DFT results

HSE06 gives Tl2BaWF8 in P-1 a calculated band gap of 2.21 eV.

r²SCAN+rVV10 predicts that trigonal FeMoTe2 in P3m1 has a calculated band gap of 0.09 eV.

HSE06 gives triclinic Ba2MgFe2B2P4O18 in P1 a calculated band gap of 3.96 eV.

r²SCAN predicts that hexagonal Zr2Ga in P-62m has a calculated band gap of 0.00 eV. In the lab, Zr2Ga (C16, I4/mcm) shows a band gap of 0 eV (a metal, no gap).

r²SCAN predicts that tetragonal VZnAl2 in I-4m2 has a calculated band gap of 0.00 eV.

HSE06 gives tetragonal Rb3MnF7 in P4/mbm a calculated band gap of 4.14 eV.

HSE06 gives orthorhombic AgPdIrO4 in Imma a calculated band gap of 0.51 eV.

HSE06 gives hexagonal Zr4GeN2S in P-6m2 a calculated band gap of 0.00 eV.

HSE06 predicts that orthorhombic Sm2PuN4 in Pbam (remark: 4f levels left out) has a calculated band gap of 2.03 eV.

HSE06 gives orthorhombic CaPtGeSi in Cmcm a calculated band gap of 0.00 eV.

r²SCAN+rVV10 gives tetragonal InGa2Te4 in I-42m a calculated band gap of 0.00 eV.

HSE06 gives tetragonal BaAg4Br6 in I-42m a calculated band gap of 3.06 eV.

HSE06 predicts that monoclinic BiMnTeO6 in P21/c has a calculated band gap of 2.91 eV.

r²SCAN predicts that monoclinic KAg(NO3)2 in P21/c has a calculated band gap of 2.83 eV.

HSE06 predicts that rhombohedral Tl(IO3)3 in R-3 has a calculated band gap of 3.57 eV.

HSE06 predicts that NaAgBi2S4 in I-4m2 has a calculated band gap of 0.93 eV.

HSE06 gives orthorhombic Cs8Sb2Te in Immm a calculated band gap of 1.10 eV.

HSE06 predicts that Cs2MoC2O4S5 in Pna21 has a calculated band gap of 2.45 eV.

HSE06 gives triclinic PdSBr2 in P-1 a calculated band gap of 2.14 eV.

r²SCAN predicts that monoclinic Cu5In2S7 in C2 has a calculated band gap of 0.00 eV.

r²SCAN predicts that tetragonal AgMgSe2 in P4/mmm has a calculated band gap of 0.00 eV.

HSE06 predicts that monoclinic TeS2O8 in C2/m has a calculated band gap of 3.10 eV.

HSE06 gives Ca2AuBi in P4/mmm a calculated band gap of 0.00 eV.

r²SCAN gives triclinic Li2Cu5Si4O14 in P-1 a calculated band gap of 1.61 eV.

r²SCAN gives orthorhombic Sr3Ni4As4 in Immm a calculated band gap of 0.00 eV.

HSE06 predicts that triclinic C20H15N3O2 in P-1 has a calculated band gap of 3.26 eV.

HSE06 gives KAg3F6 in Cmmm a calculated band gap of 0.00 eV.

HSE06 gives monoclinic ErS2 in P21/c (remark: 4f levels left out) a calculated band gap of 1.09 eV.

GW (G₀W₀@r²SCAN) predicts that monoclinic In2Te2Se in Cc has a calculated band gap of 1.91 eV.

HSE06 gives monoclinic PaTiBr6 in C2/m a calculated band gap of 2.24 eV.

HSE06 gives orthorhombic Ba3GaSb3 in Cmce a calculated band gap of 0.66 eV.

r²SCAN predicts that tetragonal ScZr2Al in I-4m2 has a calculated band gap of 0.00 eV.